Simulation summary

r2SCAN on HSE06 geometries gives V_{B} in boron nitride (space group F-43m) (charge -1, spin 1, about Cs symmetry, nucleus: B with 4 N at 1.51 to 1.60 Å, 3.04 Å from the atom with the most spin, mean of 2 alike) a boron-11 quadrupole coupling constant (QCC) of -0.81 MHz and a Voronoi spin population of the atom of -0.001 electrons.